Simulation summary

Crystal & Symmetry & Case & observed & Functional & Remark & Result \\
\hline
Pr$_{2}$Br$_{5}$ & P2$_{1}$/m, monoclinic & - & - & r²SCAN+rVV10 & 4f moments left out; the magnetic order is undecided & maximum on-site magnetic moment 0.18 Bohr magnetons; saturation magnetisation μ_0M_s 0.00 T; energy gain of the FM state over the most stable alternative spin configuration -1 meV per magnetic atom \\
CaNi$_{3}$O$_{7}$ & R-3, rhombohedral & - & - & r²SCAN+U+rVV10 & - & E$_{form}$ -1.19 eV/atom \\
Na$_{2}$MoO$_{2}$F$_{4}$·H$_{2}$O & P2$_{1}$2$_{1}$2$_{1}$, orthorhombic & - & - & the RPA on parting layers (on PBEsol's orbitals, with r²SCAN+rVV10's spacing and relaxation) & - & RPA exfoliation energy 14.9 meV/Å² \\
CsNa$_{2}$SrPt$_{6}$B$_{2}$ & P6/mmm, hexagonal & - & - & r2SCAN meta-GGA & - & net spin moment 0.00 μ_B/atom \\
PtGa$_{15}$RhSn$_{7}$O$_{40}$ & P1, triclinic & - & - & r²SCANh & - & E$_{form}$ -1.82 eV/atom \\
SrO2·8H2O & P2/c & - & SrO2(H2O)8 (P4/mcc): formation enthalpy = -722.6 kcal/mol (298 K) & r2SCAN meta-GGA & - & E$_{form}$ -1.16 eV/atom \\
LiAgZnGeS$_{4}$ & Pc, monoclinic & $\mathrm{Ga_{Ge}}$ & - & r²SCAN, against HSE06's band edges & - & depth of the impurity acceptor level above the top of the valence band 0.65 eV; ionisation energy of the defect's deepest level with respect to the closer band edge 0.65 eV \\
MgB$_{2}$C$_{2}$ & P222$_{1}$, orthorhombic & - & - & DFT (PBEsol) & - & incompressibility 161 GPa \\